Simulation summary

- YSc2In2N5 (space group Cmcm): SevenNet-l3i5 (machine-learned potential) polycrystalline shear wave velocity 3.899 km s⁻¹, elastic-constant Debye temperature TD 550.8 K